Computed values

r2SCAN meta-GGA gives tetragonal Y3Si2 [#127] a crystallographic density D_x of 4.495 g cm⁻³, a mean nearest-neighbor separation of 2.811 Å, a cell length a of 7.496 Å, a unit-cell edge length c of 4.245 Å and a mean first-shell distance ⟨R⟩ for the Y site of 3.057 Å. r2SCAN+D3(BJ) predicts that trigonal SrH2SeS [#156] has a crystallographic density D_x of 2.908 g cm⁻³, a mean nearest-neighbor separation of 1.722 Å, an avg. NN distance (S) of 1.343 Å and an avg. NN distance (Se) of 1.459 Å. r2SCAN meta-GGA gives Heusler MnPd2In (-0.75% biaxial strain parallel to (001)) a crystallographic density D_x of 9.813 g cm⁻³, a mean nearest-neighbor separation of 2.760 Å, a min. Pd–1NN distance of 2.760 Å, a maximum first-shell bond length around palladium of 2.760 Å and a strain component in the direction normal to (001) of 1.419 %. r2SCAN meta-GGA predicts that rhombohedral Hg5S2SeTe2 [#160] has a crystallographic density D_x of 7.658 g cm⁻³, a mean nearest-neighbor separation of 2.666 Å, a cell length a of 4.409 Å, a unit-cell edge length c of 54.13 Å and a ⟨d_NN⟩ (Hg site, 4-fold coordination) of 2.707 Å. r2SCAN meta-GGA predicts that BaAu2SnS4 [I222] has a crystallographic density D_x of 6.030 g cm⁻³, a mean nearest-neighbor separation of 2.460 Å, a cell length a of 6.555 Å, a length of lattice vector b of 7.953 Å, a unit-cell edge length c of 8.222 Å and a ⟨d_NN⟩ (S site, 2-fold coordination) of 2.378 Å. When BaAu2SnS4 (orthorhombic, C2221) is measured, the density is 6.34 g/cm³ (calculated from lattice parameters). HSE06 hybrid DFT gives cubic BaSrGe [#216] a crystallographic density D_x of 4.041 g cm⁻³, a mean nearest-neighbor separation of 3.412 Å, a cell length a of 7.879 Å and a ⟨d_NN⟩ (Ge site, 8-fold coordination) of 3.412 Å. r2SCAN meta-GGA predicts that tetragonal CaCdCu [#129] has a crystallographic density D_x of 5.230 g cm⁻³, a mean nearest-neighbor separation of 2.857 Å, a cell length a of 4.339 Å, a unit-cell edge length c of 7.286 Å and a ⟨d_NN⟩ (Cd site, 8-fold coordination) of 2.897 Å. DFT (PBEsol) gives orthorhombic WO3 [#62] a crystallographic density D_x of 7.174 g cm⁻³, a mean nearest-neighbor separation of 1.900 Å, a cell length a of 5.370 Å, a length of lattice vector b of 7.521 Å, a unit-cell edge length c of 5.315 Å and a ⟨d_NN⟩ (W site, 6-fold coordination) of 1.900 Å. In experiments on WO3 (P21/c), the density is 7.16 g/cm³ (specific gravity). r2SCAN meta-GGA predicts that orthorhombic ZrBiSe [#71] has a crystallographic density D_x of 8.369 g cm⁻³, a mean nearest-neighbor separation of 2.776 Å, a cell length a of 3.859 Å, a length of lattice vector b of 5.874 Å, a unit-cell edge length c of 13.28 Å and a ⟨d_NN⟩ (Bi site, 6-fold coordination) of 3.049 Å. r2SCAN meta-GGA predicts that triclinic Ag2Zn2In2Se5S [#1] has a crystallographic density D_x of 5.430 g cm⁻³, a mean nearest-neighbor separation of 2.470 Å, a cell length a of 7.213 Å, a length of lattice vector b of 7.235 Å, a unit-cell edge length c of 7.249 Å and an average distance between S and its 4 nearest neighbours of 2.444 Å. r2SCAN meta-GGA gives rhombohedral K2TaNbO6 [#146] a crystallographic density D_x of 4.894 g cm⁻³, a mean nearest-neighbor separation of 2.066 Å, a cell length a of 5.448 Å, a unit-cell edge length c of 17.75 Å, an average distance between Nb and its 6 nearest neighbours of 2.006 Å and an average distance between Ta and its 6 nearest neighbours of 2.002 Å. HSE06 hybrid DFT gives Cu2HgBrCl2I [P1] a crystallographic density D_x of 5.030 g cm⁻³, a mean nearest-neighbor separation of 2.440 Å, a cell length a of 5.895 Å, a length of lattice vector b of 5.946 Å, a unit-cell edge length c of 6.867 Å and an average distance between Br and its 3 nearest neighbours of 2.560 Å. r2SCAN meta-GGA predicts that cubic ordered Cd0.75Zn0.25Se [#215] has a crystallographic density D_x of 5.474 g cm⁻³, a mean nearest-neighbor separation of 2.542 Å, a cell length a of 6.018 Å and a ⟨d_NN⟩ (Cd site, 4-fold coordination) of 2.652 Å. r2SCAN meta-GGA predicts that tetragonal RhPt2Sn [#123] has a crystallographic density D_x of 16.03 g cm⁻³, a mean nearest-neighbor separation of 2.793 Å, a cell length a of 3.950 Å, a unit-cell edge length c of 4.061 Å and a ⟨d_NN⟩ (Pt site, 12-fold coordination) of 2.820 Å. r2SCAN meta-GGA predicts that MgZn5Se6 [Cm] has a crystallographic density D_x of 4.895 g cm⁻³, a mean nearest-neighbor separation of 2.459 Å, a cell length a of 19.97 Å, a length of lattice vector b of 4.034 Å, a unit-cell edge length c of 6.995 Å and an angle β between the conventional lattice vectors a and c of 96.72 °. r2SCAN+rVV10 predicts that trigonal HfMn2S6 [#164] has a crystallographic density D_x of 4.524 g cm⁻³, a mean nearest-neighbor separation of 2.415 Å, a cell length a of 3.472 Å, a unit-cell edge length c of 16.90 Å and a ⟨d_NN⟩ (Hf site, 6-fold coordination) of 2.508 Å.